Formula; Symmetry; Theory; Incompressibility [GPa]
Ca6HfSe7S; I4mm; MACE-MPA-0 (machine-learned potential); 43
Mg2ScWSO5; P1; PET-OMAD-S (machine-learned potential); 142